| compound | symmetry | system | functional | shortest La–N interatomic distance [Å] | bond-stretching force constant k between La and its nearest N neighbor [eV/Å²] | interatomic distance r between La and its 2nd–4th closest N atoms [Å] | La–N stretching force constant for the 2nd to 4th nearest N atoms [eV/Å²] |
|---|---|---|---|---|---|---|---|
| BN | F-43m | La on B's site, charge +2 | r2SCAN | 1.91 | 24.0 | 2.06 | 19.3 |